DFT results

## lone Mo adatom on two epitaxial Zn monolayers strained to the in-plane lattice of the underlying Cu(111)
DFT-PBEsol results
remark: not checked against measurements; the adatom is metastable, as it's lower once it enters or rearranges the surface; functionals disagree on its spin; the added element's arrangement is assumed
ΔE_hop, easy direction: 0.620 eV